Calculated properties

ordered Cd0.75Zn0.25Se [P-43m, No. 215], Li(Zn), in the growth that favours it most | r²SCAN+rVV10 with HSE06 band edges | defect formation enthalpy with the Fermi energy at midgap 0.30 eV
Sr2CaP2 [Ibam], La on Ca's site, in the growth that favours it most | r²SCAN+rVV10 with HSE06 band edges (remark: further charges may be stable) | defect formation enthalpy with the Fermi energy at midgap 0.85 eV